Simulation summary

When Al2 In1 P3 in Cc, #9 is calculated with a fit to the RPA's screening (on r2SCAN's bands), the range-separation parameter of the model dielectric function is 1.21 Å⁻¹.

We ran a fit to the RPA's screening (on r2SCAN's bands) on pyrite-type GeN$_2$ in Pa-3, #205 and found that its range-separation parameter of the model dielectric function is 1.55 Å⁻¹.

We ran a fit to the RPA's screening (on r2SCAN's bands) on H1 O8 V3 in P2$_1$/m, #11 and found that its range-separation parameter of the model dielectric function is 1.37 Å⁻¹.

We ran a fit to the RPA's screening (on r2SCAN's bands) on MgHg3Te4 in P-43m and found that its range-separation parameter of the model dielectric function is 1.10 Å⁻¹.

We ran a fit to the RPA's screening (on r2SCAN's bands) on Ga1 Mg2 N4 Sb1 in Pmn2$_1$, #31 and found that its range-separation parameter of the model dielectric function is 1.34 Å⁻¹.

When lanthanum vanadate in I4$_1$/a, #88 is calculated with a fit to the RPA's screening (on r2SCAN's bands), the range-separation parameter of the model dielectric function is 1.41 Å⁻¹.

We ran a fit to the RPA's screening (on r2SCAN's bands) on Al1 B1 Be1 O7 Y2 in P2$_1$, #4 and found that its range-separation parameter of the model dielectric function is 1.46 Å⁻¹.

We ran a fit to the RPA's screening (on r2SCAN's bands) on Ag2 Ga2 S3 Te1 in C2, #5 and found that its range-separation parameter of the model dielectric function is 1.24 Å⁻¹.